formula, theory, valence offset (film less substrate) [eV], conduction offset (film less substrate) [eV]
tetragonal GeO₂(110) grown on hexagonal YCuO₂(11-20), r²SCAN+rVV10 with HSE06 band edges, -3.62, -3.80